First-principles data

r2SCAN gives an O$_2$ molecule at an interstitial site in amorphous InGaZnO with an In:Ga:Zn ratio of 1:1:2 (remark: a learned potential made the glass; not checked against measurements; it may sooner change its charge at most sites; a lower hop is often missed; one hop doesn't show how mobile it is; the sites that gave a value needn't be typical) a σ(min. single-hop E$_a$) over void-adjacent sites (O$_2$ migration, q = 0) of 0.42 eV.
DD-PBE0 gives an interstitially incorporated N$_2$ molecule in amorphous InGaZnO$_4$ prepared by melt quenching at 3 K/ps (remark: a learned potential made the glass; not checked against measurements; a lower hop is often missed; one hop doesn't show how mobile it is) a σ(min. single-hop E$_a$) over void-adjacent sites (N$_2$ migration, q = 0) of 0.69 eV.
r2SCAN gives a N$_2$ molecule at an interstitial site in amorphous InGaZnO with an In:Ga:Zn ratio of 10:1:1 (remark: a learned potential made the glass; not checked against measurements; a lower hop is often missed; one hop doesn't show how mobile it is) a σ(min. single-hop E$_a$) over void-adjacent sites (N$_2$ migration, q = 0) of 0.64 eV.